Formula & Space group & Method & Magnetic moment [μ_B/atom] \\
\hline
BiCrO4 & I41md & r2SCAN+U & 0.00 \\
K3Na3Ba2Sr4Ir18Ge18 & Cmm2 & r²SCAN & 0.00 \\
Sc4As2S3 & C2 & r2SCAN+rVV10 & 0.00 \\
Ca3LaGaSb4 (calcium lanthanum gallium antimonide) & Pmn21 & r²SCAN & 0.00 \\